{"compound": "Y2IrSn", "space_group": "P4/mmm", "method": "r²SCAN", "ρλ along the worst axis [×10⁻¹⁶ Ω m²]": 17.6}